Simulation summary

| Compound | Case | Method | Remark | Initial-state O 1s binding-energy shift (relative to its element's mean in the defect-free film) [eV] | Initial-state O 1s binding-energy shift (relative to the same atom without the defect) [eV] |
|---|---|---|---|---|---|
| amorphous InGaZnO4 of low density (4.75 g/cm³) | O atom (bonded to 2 In and 1 Ga; 3.92 Å from the defect) at an O vacancy (charge +2; the missing O was bonded to 1 In, 1 Ga and 1 Zn; nearest metals Ga at 2.1 Å, In at 2.5 Å, Zn at 2.5 Å, In at 3.3 Å and Ga at 3.4 Å) | r2SCAN | not checked against measurements; a learned potential made the glass; without the cell's charged background, about 0.2 eV higher per unit of positive charge; with the core hole its sign may differ | -0.12 | 0.12 |